Within optB88-vdW//rev-vdW-DF2, an adlayer of SiH on Ir(111) (1.03 nm² cell) is found to have a mean reaction energy per adsorbate for forming the adlayer from SiH4(g) and H2(g), at 12.6 nm⁻² of -1.18 eV and a mean reaction energy per adsorbate for forming the adlayer from SiH4(g) and H2(g), at 15.5 nm⁻² of -0.60 eV.

an M-phase (P21/c) HfO2 (100) film with 6 layers of metal ions and vacuum on both sides (with 1 × (O added as a peroxide) on each face per 27 Å² cell) was studied in r2SCAN+rVV10 (remark: not checked against measurements), where its mean bond length of peroxide O bound to 2 cations (at the face with the higher vacuum level) equals 2.15 Å and its mean Bader charge of peroxide O bound to 2 cations (at the face with the higher vacuum level) equals -0.70 e.

A pair made of fluorine substituting for oxygen and germanium substituting for silicon (FO–GeSi) in alpha-quartz silica (P3221) (charge 0, spin 1/2, about C1 symmetry) was studied in DD-PBE0 on HSE06 geometries, where its total net spin on fluorine atoms equals 0.00 electrons, its total net spin on germanium atoms equals 0.56 electrons, its total net spin on oxygen atoms equals 0.43 electrons and its total net spin on silicon atoms equals 0.01 electrons.

Rhodium substituting for gallium (RhGa) in InGaZnO4 (IGZO) (P2/m) (with its cations ordered, net spin 1 μB at charge +1 and 2 μB at charge 0) was studied in HSE06 + one-dimensional multiphonon theory (remark: such values missed their lab check badly, and real capture can be far faster), where its direct nonradiative multiphonon electron capture cross section at T = 300 K, initial charge state +1 equals 1.1e-14 cm², its direct nonradiative multiphonon electron capture cross section at T = 150 K, initial charge state +1 equals 2e-14 cm², its direct nonradiative multiphonon electron capture cross section at T = 450 K, initial charge state +1 equals 8e-15 cm², its electron capture coefficient C_n at 300 K by direct multiphonon capture, initial charge state +1 equals 2.7e-07 cm³/s and its thermal activation energy of σ_n near 300 K, electron capture at q = +1 equals -0.02 eV.